r2SCAN meta-GGA gives substitutional Zr on the Ta site in amorphous Ta$_{75}$Si$_{25}$ (mean across local environments, one per site) (remark: not checked against measurements; a learned potential made the glass; only 1 site gave a value; sites were chosen for an easy hop of the host's atom) an impurity–vacancy binding energy with a neighboring V_Ta (positive values mean attraction) of 0.47 eV, an activation barrier for a jump into an adjacent vacant Ta site of 0.62 eV and a vacancy-mechanism activation energy referenced to Ta self-diffusion, ΔE$_m$ − E$_b$ with E$_b$ positive for attraction of -0.68 eV.
PBEsol on r²SCAN geometries predicts that substitutional Re on the Ta site in amorphous Ir$_{45}$Ta$_{55}$ (mean across local environments, one per site) (remark: not checked against measurements; a learned potential made the glass; only 2 sites gave a value; sites were chosen for an easy hop of the host's atom) has an impurity–vacancy binding energy with a neighboring V_Ta (positive values mean attraction) of -0.84 eV and an activation barrier for a jump into an adjacent vacant Ta site of 1.00 eV.
PBEsol on r²SCAN geometries gives Rh on Ta's site in amorphous TaC (mean over sites) (remark: not checked against measurements; a learned potential made the glass; some hops don't start from their lowest state; sites were chosen for an easy hop of the host's atom) an impurity–vacancy binding energy with a neighboring V_Ta (positive values mean attraction) of -0.42 eV and a vacancy-mechanism activation energy referenced to Ta self-diffusion, ΔE$_m$ − E$_b$ with E$_b$ positive for attraction of -0.42 eV.
RPBE on r²SCAN geometries gives substitutional Ni on the Ta site in amorphous Ni$_{50}$Ta$_{50}$ (mean across local environments, one per site) (remark: not checked against measurements; a learned potential made the glass; only 2 sites gave a value; sites were chosen for an easy hop of the host's atom) an impurity–vacancy binding energy with a neighboring V_Ta (positive values mean attraction) of -0.42 eV and an activation barrier for a jump into an adjacent vacant Ta site of 0.52 eV.
RPBE on r²SCAN geometries predicts that substitutional Na on the Ta site in amorphous Ru$_{37}$Ta$_{37}$N$_{26}$ (mean across local environments, one per site) (remark: not checked against measurements; a learned potential made the glass; only 1 site gave a value; sites were chosen for an easy hop of the host's atom) has an impurity–vacancy binding energy with a neighboring V_Ta (positive values mean attraction) of -0.30 eV and a vacancy-mechanism activation energy referenced to Ta self-diffusion, ΔE$_m$ − E$_b$ with E$_b$ positive for attraction of -0.94 eV.